Be4H7F (Pmn21); r2SCAN shifted to the HSE06 gap; direct absorption edge (α = 1 μm⁻¹): 7.28 eV; computed optical absorption onset relative to E_g: 0.12 eV; direct absorption edge (α = 10 μm⁻¹): 7.83 eV; direct-transition absorption coefficient α(589 nm): 0.00 per μm; η_max of an ideal 0.5 μm thick solar cell (direct transitions only): 0.0 %
SrPt3As (P4mm); DFT-r2SCAN; E_form: -0.78 eV per atom
AgNi5Te8 (F-43m); DFT-r2SCAN; ε′(633 nm): -4.9; ε_2 at 633 nm: 14
LaNiRhSi2 (I-4m2); DFT-r2SCAN; average imaginary part of the interband relative permittivity (800–2500 nm): 28
LaIrAl (Pnma); DFT-r2SCAN; compression modulus: 102 GPa
FeTa2O6 (P2); r2SCAN+U; Ta–O nearest-neighbor distance: 1.85 Å; Fe–O nearest-neighbor distance: 2.00 Å
NaMnPaSe4 (Imma); r2SCAN+rVV10; Mn–Se nearest-neighbor distance: 2.68 Å; Pa–Se nearest-neighbor distance: 2.72 Å; Na–Se nearest-neighbor distance: 2.75 Å
Ag2Te2S (C2/m); r2SCAN+rVV10; ε′(633 nm): 3.5; ε_2 at 633 nm: 7.2